* CdAl2B6 in P6/mmm: DFT (PBEsol) compression modulus 183 GPa
* LiLaS2 in R-3m: DFT (PBEsol) compression modulus 45 GPa